First-principles data

According to PET-OMAD-S (machine-learned potential), PdPtSi<sub>2</sub> (space group P2<sub>1</sub>/m) has an E<sub>form</sub> of -0.69 eV per atom. At the HSE06@PBE level, a 2D sheet of BiSbS<sub>2</sub>Te shows a calculated electronic band gap of 1.73 eV. According to PBEsol, Cd3S2Se (space group P-3m1) (remark: doubtful: the average over energy may be far from the value at the Fermi level itself, and can even change the other way) has a DOS near E<sub>F</sub> (about ±0.4 eV) of 0.204 states/eV per atom. According to MACE-MPA-0 (machine-learned potential), ZnSiN<sub>2</sub> (space group R-3m) has an E<sub>form</sub> of -0.34 eV per atom.